Calculated properties

DFT (PBE) predicts that the indium gallium phosphide In3GaP4 (space group Cm, No. 8) (+1% biaxial strain in the (100) plane) has a d_max from In to its first coordination shell of 2.619 Å and a lattice strain Δd/d0 of the (100) planes of -0.464 %.

r2SCAN meta-GGA predicts that the indium sodium oxide In3Na5O4 (space group Pmm2, No. 25) (-0.5% uniaxial strain along [010]) has a d_max from In to its first coordination shell of 2.258 Å.

DFT (PBEsol) predicts that Ga2InP2As (space group Imm2) (-0.8% uniaxial strain along [100]) has a d_max from In to its first coordination shell of 2.583 Å and a mean transverse strain ε_trans of 0.190 %.

DFT (PBEsol) gives the indium gallium aluminum antimonide In2Ga3AlSb6 (space group Pmm2, No. 25) (+1.2% biaxial strain in the (100) plane) a d_max from In to its first coordination shell of 2.820 Å and a lattice strain Δd/d0 of the (100) planes of -0.887 %.

DFT (PBE) gives In7AlP2As6 (space group Pm) (at 6 GPa) a d_max from In to its first coordination shell of 2.607 Å and a relative volume variation of -8.824 %.

DFT (PBEsol) gives the barium indium oxide Ba2In2O5 (space group Ima2, No. 46) (-2% uniaxial strain along [100]) a d_max from In to its first coordination shell of 2.265 Å and a mean transverse strain ε_trans of 0.785 %.

rev-vdW-DF2 gives In2B3N5 (space group Fmm2) (at 1.5 GPa) a d_max from In to its first coordination shell of 2.061 Å and a relative volume variation of -3.170 %.

r2SCAN meta-GGA gives the indium gallium aluminum arsenide In4GaAlAs6 (space group Cm, No. 8) (at 3 GPa) a d_max from In to its first coordination shell of 2.598 Å and a relative volume variation of -4.226 %.

DFT (PBEsol) predicts that the scandium indium nitride Sc2InN3 (space group C2/m, No. 12) (-0.75% uniaxial strain along [001]) has a d_max from In to its first coordination shell of 2.309 Å and a mean transverse strain ε_trans of 0.172 %.

r2SCAN meta-GGA predicts that In2Ga2AlAs5 (space group Cm) (+1% uniaxial strain along [001]) has a d_max from In to its first coordination shell of 2.643 Å and a mean transverse strain ε_trans of -0.324 %.

rev-vdW-DF2 gives the indium silver oxide InAgO (space group Pma2, No. 28) (-1.6% uniaxial strain along [010]) a d_max from In to its first coordination shell of 2.179 Å and a mean transverse strain ε_trans of 0.772 %.

DFT (PBEsol) gives InGaAsSb (space group Pmm2, No. 25) (+2.4% biaxial strain in the (100) plane) a d_max from In to its first coordination shell of 2.801 Å and a lattice strain Δd/d0 of the (100) planes of -1.563 %.

r2SCAN meta-GGA predicts that the indium gallium antimonide In2GaSb3 (space group Imm2, No. 44) (-3% uniaxial strain along [010]) has a d_max from In to its first coordination shell of 2.819 Å and a mean transverse strain ε_trans of 0.794 %.

DFT (PBE) gives InGaPAs (space group Cm, No. 8) (-1.5% biaxial strain in the (001) plane) a d_max from In to its first coordination shell of 2.667 Å and a lattice strain Δd/d0 of the (001) planes of 1.168 %.

DFT (PBEsol) predicts that the indium niobium oxide InNbO4 (space group Cmmm, No. 65) (+1.2% biaxial strain in the (010) plane) has a d_max from In to its first coordination shell of 2.212 Å and a lattice strain Δd/d0 of the (010) planes of -0.675 %.

DFT (PBEsol) predicts that the indium gallium oxide InGa3O6 (space group Cm, No. 8) (at 3 GPa) has a d_max from In to its first coordination shell of 2.370 Å and a relative volume variation of -7.610 %.

DFT (PBEsol) gives the indium oxide In2O3 (space group C2/m, No. 12) (-1% uniaxial strain along [001]) a d_max from In to its first coordination shell of 2.292 Å and a mean transverse strain ε_trans of 0.382 %.

DFT (PBEsol) predicts that In2GaAlO6 (space group Cm) (-2% biaxial strain in the (001) plane) has a d_max from In to its first coordination shell of 2.446 Å and a lattice strain Δd/d0 of the (001) planes of 1.116 %.

DFT-LDA predicts that the indium antimonide In3Sb (space group Pmm2, No. 25) (-2.4% biaxial strain in the (100) plane) has a d_max from In to its first coordination shell of 3.407 Å and a lattice strain Δd/d0 of the (100) planes of 1.648 %.

DFT (PBE) predicts that the indium copper oxide InCu7O4 (space group P2/m, No. 10) (-1.5% uniaxial strain along [001]) has a d_max from In to its first coordination shell of 2.473 Å and a mean transverse strain ε_trans of 0.761 %.

DFT (PBEsol) predicts that In2Ga2PSb3 (space group Amm2) (+2.4% biaxial strain in the (001) plane) has a d_max from In to its first coordination shell of 2.841 Å and a lattice strain Δd/d0 of the (001) planes of -2.575 %.

DFT (PBEsol) gives the indium gallium aluminum phosphide InGaAl3P5 (space group Imm2, No. 44) (-1.2% biaxial strain in the (010) plane) a d_max from In to its first coordination shell of 2.500 Å and a lattice strain Δd/d0 of the (010) planes of 0.824 %.

DFT (PBE) gives In4NPAs2 (space group Pm, No. 6) (+1.2% uniaxial strain along [010]) a d_max from In to its first coordination shell of 2.649 Å and a mean transverse strain ε_trans of -0.314 %.

DFT (PBEsol) predicts that InAlSe3 (space group C2/m) (+3% uniaxial strain along [100]) has a d_max from In to its first coordination shell of 2.709 Å and a mean transverse strain ε_trans of -1.034 %.